Simulation summary

[r2SCAN+rVV10] a-TiO2 (4.1 OH/nm²), H2O adsorbed on a full inhibitor layer of trimethoxy(propyl)silane (bound by Si(nPr)(OMe)3 + H* → SiC5H13O2* + CH4O; 2.0 per nm²), 1.46 nm² cell (remark: one patch of a glass that a learned potential made; the reference surface relaxed to a lower form): shortest distance from the molecule's O to the surface's Ti = 2.24 Å, net Bader charge of the adsorbed molecule = 0.03 e
[hybrid DFT (HSE06)] C (Fd-3m), vacancy of C next to a vacancy of C, in its lowest form at each charge (remark: the spin is unsure): change in formation energy at a hydrostatic volume change of -1.5% (charge 0) = -19 meV, change in formation energy at a hydrostatic volume change of +1.5% (charge 0) = -8 meV, change in formation energy at +2% biaxial strain in the (001) plane in the most favourable orientation (charge 0) = -316 meV, change in formation energy at -1% strain under uniaxial stress along [110] in the most favourable orientation (charge 0) = -145 meV, change in formation energy at +1% strain under uniaxial stress along [110] in the most favourable orientation (charge 0) = -123 meV
[DFT (r2SCAN)] reduced-density amorphous InGaZnO4 (ρ = 4.75 g cm⁻³), Ga atom (bonded to 4 O at 1.78 to 1.91 Å), defect-free, quenched sample 7 (remark: such values missed their lab check; a learned potential made the glass; the sign means little, as η is near 1): quadrupole coupling C_Q of ⁷¹Ga = 20.2 MHz, field-gradient asymmetry η = 0.99
[r2SCAN+rVV10] (111)-oriented bixbyite Y2O3 hydroxylated to 3.1 bridging OH per nm² and then covered with 1.0 adsorbed HF per nm², 1.94 nm² cell: number of broken back bonds in the cell = 0.0